The (100) facet of orthorhombic Cu<sub>2</sub>SiS<sub>3</sub> (space group Cmc2<sub>1</sub>) (5.4-Å-thick slab) was studied in mBEEF, where its conduction band minimum below the vacuum level equals 3.56 eV. The (001) facet of monoclinic RuTiO<sub>3</sub> (space group P2<sub>1</sub>/m) (13.4-Å-thick slab) was studied in PBEsol+U, where its conduction band minimum below the vacuum level equals 4.32 eV. Within r2SCAN meta-GGA, the (11-20) facet of rhombohedral BiHgAs (space group R3m) (8.0-Å-thick slab) is found to have a conduction band minimum below the vacuum level of 3.76 eV. Within HSE12s+SOC, the (11-20) surface of OsTlO3 (space group R-3) (10.7 Å film) is found to have a conduction band minimum below the vacuum level of 4.40 eV. The (001) facet of tetragonal Zr<sub>5</sub>Se<sub>4</sub> (space group I4/m) (3.6-Å-thick slab) was studied in DFT (PBEsol), where its conduction band minimum below the vacuum level equals 3.53 eV. The (11-20) surface of Cd2HgSSe2 (space group P3m1) (6.4 Å film) was studied in HSE06 hybrid DFT, where its conduction band minimum below the vacuum level equals 4.02 eV. Within DFT-LDA, the (001) facet of monoclinic Bi<sub>2</sub>O<sub>2</sub>Se (bismuth oxyselenide) (space group C2/c) (5.7-Å-thick slab) is found to have a conduction band minimum below the vacuum level of 4.56 eV. Within r²SCAN+rVV10, an ultrathin sheet of orthorhombic ThCaBr<sub>6</sub> (space group Pmma) (2-layer slab) (remark: doubtful: a label or description may not fit the structure that was computed) is found to have a conduction band minimum below the vacuum level of 4.17 eV. The (11-20) surface of CsHgBiF6 (space group P312) (6.2 Å film) was studied in HSE06 hybrid DFT, where its conduction band minimum below the vacuum level equals 2.58 eV. The (11-20) facet of trigonal ZnHgSeTe (space group P3m1) (10.7-Å-thick slab) was studied in DFT (PBEsol), where its conduction band minimum below the vacuum level equals 4.34 eV. Within HSE06 hybrid DFT, the (11-20) surface of Ga2PSb (space group P3m1) (8.1 Å film) is found to have a conduction band minimum below the vacuum level of 3.60 eV. Within r²SCAN+rVV10, an ultrathin sheet of monoclinic NbTlOBr<sub>4</sub> (space group C2) (2-layer slab) is found to have a conduction band minimum below the vacuum level of 5.48 eV. Within r2SCAN meta-GGA, the (11-20) facet of rhombohedral TiSrSb<sub>2</sub> (space group R-3m) (8.2-Å-thick slab) is found to have a conduction band minimum below the vacuum level of 3.56 eV. Within DFT (PBEsol), the (11-20) facet of trigonal ZnHgMg<sub>2</sub>S<sub>4</sub> (space group P3m1) (6.0-Å-thick slab) is found to have a conduction band minimum below the vacuum level of 3.77 eV. The (11-20) facet of rhombohedral ordered ZnSe<sub>0.6</sub>Te<sub>0.4</sub> (space group R3m) (4.1-Å-thick slab) was studied in vdW-DF, where its conduction band minimum below the vacuum level equals 2.81 eV. The (010) facet of orthorhombic GaIn<sub>4</sub>AsSb<sub>4</sub> (space group Imm2) (9.0-Å-thick slab) was studied in r2SCAN meta-GGA, where its conduction band minimum below the vacuum level equals 3.98 eV.